DFT results

## In$_{5}$PdZr (#123)
PET-MAD-S 1.6 (machine-learned potential) results
shear modulus (Hill average): 20.72 GPa
Young's modulus (Hill average): 56.55 GPa
elastic constant C11: 103.8 GPa
elastic constant C12: 42.05 GPa
elastic constant C13: 60.89 GPa
elastic constant C33: 92.10 GPa

## Rh$_{2}$CaO$_{6}$ (#162)
r2SCAN results
remark: doubtful
bulk modulus: 110 GPa